Computed values

Crystal; Space group; Case; Functional; Substitution energy E_sub [eV]
Ag3NO3Se; No. 161; substitutional cobalt on the silver site, 1 in every 12 substituted; DFT-PBEsol; 0.66